InGaAl4P6 [P1]
functional: r²SCAN
K0: 86 GPa

YAuAgAl [F-43m]
functional: PET-OMAD-S (machine-learned potential)
K0: 96 GPa